With rev-vdW-DF2, we obtain for W3MoS8 (P-6m2) a ρ of 6.961 g/cm3, an avg. NN distance r_NN of 2.415 Å, a lattice parameter a of 3.170 Å, a lattice parameter c of 24.77 Å and a ⟨d_NN⟩ (S site, 3-fold coordination) of 2.415 Å.
Calculations on NaAuO2 (sodium aurate) (C2/m) with r2SCAN yield a ρ of 7.866 g/cm3, an avg. NN distance r_NN of 2.111 Å, a lattice parameter a of 6.534 Å, a b lattice parameter of 3.021 Å, a lattice parameter c of 6.115 Å and a cell angle beta (conventional cell) of 118.2 deg.